Calculations on rhombohedral YI3(0001) with a rhombohedral GeSb2Te4(0001) overlayer with r²SCAN+rVV10 with HSE06 band edges yield a hole barrier from GeSb2Te4 into YI3 of 2.09 eV.